Calculated properties

1. Ti-Ag-Sn compound TiAgSn (space group F-43m): GGA-PBEsol (remark: not the ground state) ρ 7.369 g/cm3, average nearest-neighbor distance 2.718 angstrom, unit cell dimension a 6.277 angstrom, average nearest-neighbor distance at the 4-coordinate Ti site 2.718 angstrom
2. Y-Ag-Ga compound Y2AgGa (space group P4/mmm): r²SCAN ρ 6.325 g/cm3, average nearest-neighbor distance 3.110 angstrom, unit cell dimension a 3.563 angstrom, c lattice constant 7.348 angstrom, average nearest-neighbor distance at the 8-coordinate Ag site 3.135 angstrom
3. Ti3InO (titanium indium oxide) (space group Cmmm): r²SCAN ρ 5.998 g/cm3, average nearest-neighbor distance 2.233 angstrom, unit cell dimension a 8.516 angstrom, lattice constant b 11.40 angstrom, c lattice constant 3.129 angstrom, average nearest-neighbor distance at the 6-coordinate O site 2.081 angstrom
4. Cd2B (space group P-3m1): GGA-PBEsol ρ 8.260 g/cm3, average nearest-neighbor distance 2.491 angstrom, unit cell dimension a 3.139 angstrom, average distance from the Cd site to the atoms in its nearest-neighbour shell 2.936 angstrom
5. Ti-Rh compound TiRh (space group Cmmm): r²SCAN ρ 8.510 g/cm3, average nearest-neighbor distance 2.640 angstrom, unit cell dimension a 5.958 angstrom, lattice constant b 6.747 angstrom, c lattice constant 2.928 angstrom, average nearest-neighbor distance at the 13-coordinate Rh site 2.801 angstrom [experimental value: TiRh (phase not stated): density 8.31 g/cm³]
6. α-MgCl2: HSE06+D3 ρ 2.305 g/cm3, average nearest-neighbor distance 2.498 angstrom, unit cell dimension a 3.630 angstrom, c lattice constant 18.03 angstrom, average nearest-neighbor distance at the 3-coordinate Cl site 2.498 angstrom [experimental value: density 2.325 g/cm³ (hexagonal, observed), a = 3.636, c = 17.666 Å (chloromagnesite)]
7. ordered In0.75Al0.25N (space group P-43m), under biaxial strain of +1% in the (001) plane: r²SCAN ρ 6.229 g/cm3, average nearest-neighbor distance 2.013 angstrom, minimum distance from Al to its nearest neighbors 1.921 angstrom, first-shell Al bond distance (max.) 1.921 angstrom, strain along the (001) plane normal -1.278 %
8. full-Heusler HfRu2Sn: r²SCAN ρ 12.63 g/cm3, average nearest-neighbor distance 2.773 angstrom, unit cell dimension a 6.403 angstrom, average nearest-neighbor distance at the 8-coordinate Hf site 2.773 angstrom